[PBE+D3(BJ)] Ti2ZrSSe5 (space group P3m1): density of states N(E) averaged over approximately EF ± 0.4 eV = 0.270 states/eV per atom
[AM05] lautite (CuAsS) (space group Pnma): density of states N(E) averaged over approximately EF ± 0.4 eV = 0.095 states/eV per atom
[vdW-DF-cx] Hf2TiN3 (space group Immm), Ta substituting for Hf, 10% Ta: density of states N(E) averaged over approximately EF ± 0.4 eV = 0.384 states/eV per atom
[PBE+D3(BJ)] WMo2VS8 (space group Cm): density of states N(E) averaged over approximately EF ± 0.4 eV = 0.243 states/eV per atom
[DFT (r2SCAN)] ordered Sn0.25Si0.25Ge0.5 (space group R3m, No. 160), antimony-for-silicon substitution (SbSi) (site 2 of 2), 1 in 8: density of states N(E) averaged over approximately EF ± 0.4 eV = 0.119 states/eV per atom
[LDA+U] LaCo2Ge2 (space group I4/mmm): density of states N(E) averaged over approximately EF ± 0.4 eV = 0.885 states/eV per atom
[DFT (PBEsol)] InFeO3 (space group P63/mmc), neutral Fe vacancy, 30-atom cell: density of states N(E) averaged over approximately EF ± 0.4 eV = 0.428 states/eV per atom, spin polarization ratio near the Fermi energy = -53.72 %, total magnetic moment per cell = 13.39 μB, max. atomic spin moment ms = 2.714 μB
[vdW-DF-cx] ordered Sn0.75Si0.25 (space group I-42d, No. 122): density of states N(E) averaged over approximately EF ± 0.4 eV = 0.475 states/eV per atom, mixing enthalpy (reference states: Sn and Si, both in space group I41/amd) = 85.49 meV atom⁻¹
[DFT (r2SCAN)] ordered Sn0.2Si0.3Ge0.5 (space group Cm, No. 8): density of states N(E) averaged over approximately EF ± 0.4 eV = 0.057 states/eV per atom
[DFT (PBE)] ordered Pb2Si0.5Ge0.5 (space group P4/mmm, No. 123): density of states N(E) averaged over approximately EF ± 0.4 eV = 0.386 states/eV per atom
[DFT (PBEsol)] L11 PtPd, neutral platinum-site vacancy (VPt), 32-atom cell (remark: doubtful): density of states N(E) averaged over approximately EF ± 0.4 eV = 1.533 states/eV per atom
[DFT (PBEsol)] TiMoAl4 (space group Amm2): density of states N(E) averaged over approximately EF ± 0.4 eV = 0.621 states/eV per atom
[GFN1-xTB (tight binding)] TaWMo2Se8 (space group P3m1, No. 156), antimony-for-selenium substitution (SbSe) (site 5 of 8), 1 in 24: density of states N(E) averaged over approximately EF ± 0.4 eV = 0.287 states/eV per atom
[DFT (PBEsol)] Ti2MoNi (space group Fm-3m), neutral Ni vacancy, 32-atom cell: density of states N(E) averaged over approximately EF ± 0.4 eV = 0.691 states/eV per atom
[DFT (PBE)] TiAlO3 (space group R3c, No. 161): density of states N(E) averaged over approximately EF ± 0.4 eV = 0.494 states/eV per atom, spin polarization ratio near the Fermi energy = 94.71 %, max. atomic spin moment ms = 0.794 μB
[rSCAN] ordered Ta0.5Nb0.5C (space group R-3m, No. 166), tungsten-for-niobium substitution (WNb), 1 in 7: density of states N(E) averaged over approximately EF ± 0.4 eV = 0.328 states/eV per atom
[DFT (LDA)] IrInBi (space group F-43m, No. 216): density of states N(E) averaged over approximately EF ± 0.4 eV = 0.469 states/eV per atom
[DFT (PBEsol)] ZrTaVSi6 (space group P2): density of states N(E) averaged over approximately EF ± 0.4 eV = 0.299 states/eV per atom, ZrTa2Si6–ZrV2Si6 mixing energy (C222 endmembers as reference) = 7.705 meV atom⁻¹
[DFT (PBEsol)] Hf2CN (space group R-3m, No. 166), boron-for-carbon substitution (BC), 1 in 7: density of states N(E) averaged over approximately EF ± 0.4 eV = 0.222 states/eV per atom
[DFT (r2SCAN)] ordered Sn0.5Ge0.25Si0.25 (space group P3m1, No. 156), antimony-for-silicon substitution (SbSi) (next to 4 Sn), 1 in 8: density of states N(E) averaged over approximately EF ± 0.4 eV = 0.179 states/eV per atom
[DFT (PBEsol)] CdGa2 (space group P-3m1, No. 164) (remark: doubtful): density of states N(E) averaged over approximately EF ± 0.4 eV = 0.346 states/eV per atom
[DFT (LDA)] ZrMoS4 (space group P-6m2, No. 187), neutral sulfur-site vacancy (VS) (next to 3 Zr), 24-atom cell (remark: doubtful: the average over energy may be far from the value at the Fermi level itself, and can even change the other way): density of states N(E) averaged over approximately EF ± 0.4 eV = 0.294 states/eV per atom
[DFT (PBE)] TaNbVN3 (space group P3, No. 143): density of states N(E) averaged over approximately EF ± 0.4 eV = 0.208 states/eV per atom
[PBE+D3(BJ)] TaSnS4 (space group P2/m, No. 10), neutral interstitial tin (Sn_{i}), 24-atom cell: density of states N(E) averaged over approximately EF ± 0.4 eV = 0.323 states/eV per atom
[DFT (PBE)] Ba2LaCu2TaO8 (space group P4/mmm, No. 123), neutral barium-site vacancy (VBa), 28-atom cell: density of states N(E) averaged over approximately EF ± 0.4 eV = 0.417 states/eV per atom
[GFN1-xTB (tight binding)] NbW3Se7S (space group Pm) (remark: doubtful: it relaxed to a cell whose proportions differ from the given one's by over 8%): density of states N(E) averaged over approximately EF ± 0.4 eV = 0.407 states/eV per atom, NbW3Se8–NbW3S8 mixing energy (Pm endmembers as reference) = -10.20 meV atom⁻¹
[DFT (LDA)] ordered Ta1.5Nb1.5Sn (space group Pmm2, No. 25), zirconium-for-tantalum substitution (ZrTa) (site 2 of 2), 16.7% Zr (remark: doubtful): density of states N(E) averaged over approximately EF ± 0.4 eV = 1.046 states/eV per atom
[DFT (PBE)] Nb2CN (space group Imm2), S substituting for N, 12.5% S: density of states N(E) averaged over approximately EF ± 0.4 eV = 0.480 states/eV per atom
[DFT (LDA)] 1T-PtSe2 (space group P-3m1, No. 164), under -2% of biaxial strain in the (0001) plane: density of states N(E) averaged over approximately EF ± 0.4 eV = 0.265 states/eV per atom
[DFT (PBE)] Mg2PdAg (space group Cmmm, No. 65), cadmium-for-silver substitution (CdAg), under +1.2% of biaxial strain in the (110) plane, 1 in 8: density of states N(E) averaged over approximately EF ± 0.4 eV = 0.350 states/eV per atom
[PBE+D3(BJ)] TiMoSe2Te2 (space group P-6m2), As substituting for Se, under -0.8% of biaxial strain in the (0001) plane (on the ordered crystal's own axes), 1 in 8 (remark: doubtful: the average over energy may be far from the value at the Fermi level itself, and can even change the other way): density of states N(E) averaged over approximately EF ± 0.4 eV = 0.624 states/eV per atom
[DFT (PBEsol)] Si3CGe2 (space group P3m1): density of states N(E) averaged over approximately EF ± 0.4 eV = 0.154 states/eV per atom